Calculated properties

Within DFT-PBEsol, the Zn_Cu defect (site 1 of 2) in Al2Cu2IrNiTi2 in P-4m2 (1 in 8) is found to have a ΔE_sub of 0.1 eV.